DFT results

amorphous indium-gallium-zinc oxide with a cation ratio of In:Ga:Zn = 3:1:1 by r2SCAN meta-GGA (remark: a learned potential made the glass) → average length of In-O bonds 2.182 angstrom, average length of Ga-O bonds 1.900 angstrom, average length of Zn-O bonds 2.007 angstrom, ⟨CN⟩ of In 5.52, ⟨CN⟩ of Ga 4.41, ⟨CN⟩ of Zn 4.17
CH2CHCH2* on Ni/Si-terminated NiSi(111), lateral cell area: 1.16 nm² by r²SCAN+rVV10//rev-vdW-DF2 (remark: not checked against measurements) → average formation energy per adsorbed species at 0.9 per square nanometre, relative to CH4 and H2 in the gas phase 1.22 eV, average formation energy per adsorbed species at 1.7 per square nanometre, relative to CH4 and H2 in the gas phase 1.27 eV, average formation energy per adsorbed species at 2.6 per square nanometre, relative to CH4 and H2 in the gas phase 1.32 eV, average formation energy per adsorbed species at 3.5 per square nanometre, relative to CH4 and H2 in the gas phase 1.96 eV, average formation energy per adsorbed species at 5.2 per square nanometre, relative to CH4 and H2 in the gas phase 2.59 eV